[hybrid DFT (HSE06)] substitutional C on an O site with added H near the amorphous Al2O3/amorphous InGaZnO4 interface, in the amorphous InGaZnO4, 0.1 Å away from interface 2 (remark: one site in one model; one charge is only metastable; the glass itself may hold the carrier; the passivant doesn't stay bonded at the defect; includes a wider rearrangement of the stack; an unsure charge correction; this method missed its lab check): (+7/+5) charge transition level above the a-InGaZnO4 VBM = 2.76 eV
[TASK] O_i near the amorphous SiO2/amorphous InGaZnO4 interface, model 2, 1.9 Å inside a-SiO2 from interface 2, coordinated by 1 O (q = +1) or by 1 In and 1 Si (q = -2) (remark: one site in one model; a metastable level in HSE06; includes a wider rearrangement of the stack; the defect moves or rebonds away from this site; not converged with the cell's size; the same calculation in HSE06 missed its lab check): (0/-1) charge transition level above the a-InGaZnO4 VBM = 1.09 eV